Simulation summary

orthorhombic thallium aluminum tin telluride TlAlSnTe₃ (space group Cmcm, No. 63); r2SCAN+rVV10; EFG V_zz (Sn): 3.62 ×10²¹ V/m²; Sn quadrupolar asymmetry parameter η_Q: 0.23
K2PaCl6 (space group C2/m); hybrid DFT (HSE06); calculated energy band gap: 3.4 eV
tetragonal BaPd₂Zn₂ intermetallic (space group I4/mmm, No. 139); DFT (r2SCAN); magnitude of the Pd quadrupole coupling constant: 122 MHz; highest Pd NQR frequency: 36.6 MHz; EFG V_zz (Zn): -2.77 ×10²¹ V/m²; Zn quadrupolar asymmetry parameter η_Q: 0.00; magnitude of the Zn quadrupole coupling constant: 8.18 MHz; highest Zn NQR frequency: 2.45 MHz
triclinic C₁₁H₆AgNO₄ (space group P1̄, No. 2); r2SCAN+rVV10; ΔE_f: -0.3 eV atom⁻¹
monoclinic rubidium calcium zinc bromide RbCaZnBr₅ (space group C2/c, No. 15); DFT (r2SCAN); r2SCAN-calculated gap in the absence of spin-orbit effects: 4.43 eV
MgZn3Se4 (space group P-43m); DFT (r2SCAN); Se quadrupolar asymmetry parameter η_Q: 0.00
cubic manganese iron germanide Mn₂FeGe (space group F4̄3m, No. 216); DFT (r2SCAN); magnetic moment per atom: 0.0 Bohr magnetons per atom
tetragonal YRuSn₃ intermetallic (space group I4mm, No. 107); DFT (r2SCAN); EFG V_zz (Y): 0.35 ×10²¹ V/m²; Y quadrupolar asymmetry parameter η_Q: 0.00; EFG V_zz (Ru): -0.89 ×10²¹ V/m²; Ru quadrupolar asymmetry parameter η_Q: 0.00; magnitude of the Ru quadrupole coupling constant: 9.91 MHz; highest Ru NQR frequency: 2.97 MHz